DFT results

According to one-shot HSE06 on r²SCAN+rVV10 orbitals and geometries, a free-standing (100) slab of polar orthorhombic (Pca21) ZrO₂ with 6 cation layers (polar axis c, bare 1×2 supercell (51 Å²), 2 Sm_Zr and 1 V_O in the middle layers) (remark: not checked against measurements; the doped film is only metastable; the k-mesh can miss a band edge; 4f levels left out) has an IE (higher-E_vac face) of 8.35 eV, an IP (surface with the lower vacuum level) of 7.99 eV, a χ (face with higher E_vac) of 3.45 eV, an electron affinity χ at the face with the lower vacuum level of 3.09 eV and a computed energy band gap (counting any surface states) of 4.90 eV.

At the one-shot HSE06 on r²SCAN+rVV10 orbitals and geometries level, a free-standing (001) slab of polar orthorhombic (Pca21) HfO₂ with 6 cation layers (polar axis ∥ c, HF coverage of 1 per 26 Å² cell on each face, face signs from as-cut P) (remark: not checked against measurements; the film left that phase as it relaxed, and what it became depends on the search; sensitive to the arrangement of H; the k-mesh can miss a band edge) shows an ionisation energy I of the surface with negative bound charge of 8.52 eV and a P− surface electron affinity of 2.61 eV.

At the HSE06 on r²SCAN+rVV10 geometries level, a freestanding ZrO₂ membrane with (010) faces and 6 cation layers, derived from the centrosymmetric Pbcn polymorph (top and bottom surfaces each with 1 H₂O added per 26 Å², Miller indices of the 5.0 × 5.6 × 5.2 Å cell) (remark: not checked against measurements; the Pbcn crystal isn't quite a minimum; it may have no barrier to the lower form; sensitive to the arrangement of H; only metastable; the k-mesh can miss a band edge) shows a mean ionization potential (IP) of the top and bottom surfaces of 8.23 eV, an electron affinity E_vac − EC (avg. of both sides) of 2.27 eV and a computed energy band gap (counting any surface states) of 5.96 eV.

According to r²SCAN+rVV10, a free-standing (100) slab of polar orthorhombic (Pca21) HfO₂ with 6 cation layers (polar axis c, bare 1×2 supercell (51 Å²), 1 Ca_Hf and 1 V_O in the middle layers) (remark: not checked against measurements; the doped film is only metastable; the k-mesh can miss a band edge) has an IE (higher-E_vac face) of 7.67 eV, an IP (surface with the lower vacuum level) of 7.14 eV, a χ (face with higher E_vac) of 3.86 eV, an electron affinity χ at the face with the lower vacuum level of 3.33 eV and a computed energy band gap (counting any surface states) of 3.82 eV.

According to r²SCAN+rVV10, a free-standing (010) slab of polar orthorhombic (Pca21) Hf₀.₅Zr₀.₅O₂ with 6 cation layers (polar axis c, Hf and Zr in alternate planes, 2×1 cell, bare, doped with 1 Sr for Hf and 1 O vacancy per 53 Å² cell, dopants in the outermost cation layer) (remark: not checked against measurements; the k-mesh can miss a band edge) has a dopant-side surface ionization potential of 6.57 eV, an ionization energy at the surface far from the dopants of 8.08 eV, an electron affinity Eea of the film face nearer the dopant atoms of 2.55 eV, a far-side electron affinity of 4.06 eV and a computed energy band gap (counting any surface states) of 4.02 eV.

At the HSE06 on r²SCAN+rVV10 geometries level, a freestanding (101)-oriented rutile SnO₂ (P42/mnm) film 2 cation layers thick (unpassivated) (remark: this method missed its lab check; the k-mesh can miss a band edge) shows an ionisation potential from the bulk valence band maximum averaged over the two faces of 8.79 eV.

At the r²SCAN+rVV10 level, a free-standing (010) film of 6 cation layers cut from polar orthorhombic (Pca21) ZrO2 (polar axis c, 2×1 cell, bare, doped with 1 Sr for Zr and 1 O vacancy per 54 Å² cell, dopants in the outermost cation layer) (remark: not checked against measurements; the k-mesh can miss a band edge) shows a dopant-side surface ionization potential of 6.60 eV, an ionization energy at the surface far from the dopants of 8.00 eV, an electron affinity Eea of the film face nearer the dopant atoms of 2.58 eV, a far-side electron affinity of 3.98 eV and a computed energy band gap (counting any surface states) of 4.02 eV.

According to r²SCAN+rVV10, a free-standing (011) slab of antipolar orthorhombic (Pbca) Hf₀.₅Zr₀.₅O₂ with 8 cation layers (Miller indices referred to a 10.0 × 5.2 × 5.1 Å cell, alternating Hf and Zr planes, 6 H₂O adsorbed per 73 Å² cell on each surface) (remark: the same calculation in HSE06 missed its lab check; some molecules are loosely bound and turn easily; sensitive to the arrangement of H; the k-mesh can miss a band edge) has an ionization energy (IE) from the bulk VBM to the higher of the two faces' vacuum levels of 6.13 eV and an IP (bulk VBM, lower-vacuum-level side) of 6.01 eV.